First-principles data

CdZnIn4O8 in R3m, neutral Cd-on-Zn antisite, 56-atom cell, from the pure elements by HSE06 hybrid DFT (remark: doubtful: it includes the strain energy of another functional's geometry) → energy of formation 0.9 eV
Zr3GeO8 in I-42m, #121, neutral Ge_Zr (4-fold site), relative to the pure elements, supercell of 24 atoms by MACE-MPA-0 (machine-learned potential) → energy of formation 5.4 eV
Na2BiInSe4 in P2/m, neutral Na vacancy (site 2 of 2), 32-atom cell, from the pure elements by DFT (PBEsol) → energy of formation 2.7 eV
Li2SnS3 in C2/c, neutral S interstitial, 24-atom cell, from the pure elements by DFT (PBEsol) → energy of formation 1.1 eV
HfCoGe in P4/nmm, #129, neutral V_Ge, relative to the pure elements, supercell of 24 atoms by PET-OMat-S (machine-learned potential) → energy of formation 3.2 eV
LaAg3Zn2 in P6/mmm, #191, neutral V_Ag, relative to the pure elements, supercell of 36 atoms by HSE06 hybrid DFT (remark: doubtful: it includes the strain energy of another functional's geometry) → energy of formation 1.0 eV
CaNi2In2 in I4/mmm, #139, neutral Ca_Ni, relative to the pure elements, supercell of 25 atoms by PET-OMat-S (machine-learned potential) (remark: doubtful: the cell, or its vacuum, may be too small for this result) → energy of formation 1.0 eV
ScTi2InC in P4/mmm, #123, neutral V_C, relative to the pure elements, supercell of 30 atoms by DFT-LDA (remark: doubtful: it includes the strain energy of another functional's geometry) → energy of formation 2.9 eV